r²SCAN gives a Ga atom (with a share of the trapped electrons; neighbours O at 1.84, 1.86 and 2.02 Å; nearest metal In at 2.64 Å; 1.48 Å from the defect) at an O vacancy (charge 0; the missing O was bonded to 1 In, 1 Ga and 2 Zn; nearest metals Ga at 1.5 Å, In at 1.9 Å, Zn at 2.4 Å, Zn at 2.5 Å and Zn at 3.6 Å) in low-density a-InGaZnO4 (ρ = 5.24 g/cm³) (remark: not checked against measurements; a learned potential made the glass; with the core hole its sign may differ) an initial-state Ga 1s core-level shift (CLS) from the mean Ga binding energy in the defect-free film of 0.67 eV and an initial-state contribution to the Ga 1s binding energy shift, referenced to the same atom with no defect present of 0.24 eV.